ordered Zr₀.₂₅Ti₀.₇₅PtSi in Pm, neutral Zr-on-Pt antisite defect (Zr_{Pt}) (site 2 of 4), 24-atom cell, from the pure elements by r²SCAN → formation energy 2.74 eV
Y2Cu3InGa4 in P-4m2, neutral Cu interstitial, 30-atom cell, from the pure elements by GGA-PBEsol → formation energy 1.31 eV
SrMg₂Zn₉ in C2/m, neutral Zn-site vacancy (V_{Zn}) (site 1 of 3), 36-atom cell, from the pure elements by GGA-PBEsol → formation energy 0.57 eV
Ga3AlPSb3 in Pmm2, neutral P vacancy, 32-atom cell, from the pure elements by GGA-PBEsol → formation energy 2.94 eV
Mg9LaSc2 in C2/m, neutral Mg vacancy (10-fold site), 36-atom cell, from the pure elements by AM05 (remark: doubtful: it includes the strain energy of another functional's geometry) → formation energy 1.15 eV
Sc6AlN7 in R-3, neutral N interstitial, 28-atom cell, from the pure elements by GGA-PBEsol → formation energy 2.79 eV
ordered La₃SnTe₁.₅S₀.₅ in P-1, neutral La-site vacancy (V_{La}) (next to 3 Sn and 3 Te), 36-atom cell, from the pure elements by HSE (remark: doubtful: it includes the strain energy of another functional's geometry) → formation energy 3.99 eV
MgPd₅Bi in P4/mmm, neutral Mg interstitial (Mgᵢ), 28-atom cell, from the pure elements by PET-OMAD-S (machine-learned potential) → formation energy -1.60 eV
Ca₂YCu₂ in P4/mbm, neutral Y-site vacancy (V_{Y}), 30-atom cell, from the pure elements by vdW-DF-C09 (remark: doubtful: it includes the strain energy of another functional's geometry) → formation energy 1.52 eV
Be2CdZn2Se5 in R3m, neutral Cd vacancy, 40-atom cell, from the pure elements by GGA-PBEsol (remark: doubtful) → formation energy 2.05 eV
BaLaAl₂O₆ in Fm-3m, neutral La-site vacancy (V_{La}), 40-atom cell, from the pure elements by MACE-MPA-0 (machine-learned potential) → formation energy 10.84 eV
ordered TiRhNiGa₀.₅Al₀.₅ in P-4m2, neutral Ga-site vacancy (V_{Ga}), 32-atom cell, from the pure elements by r²SCAN → formation energy 2.53 eV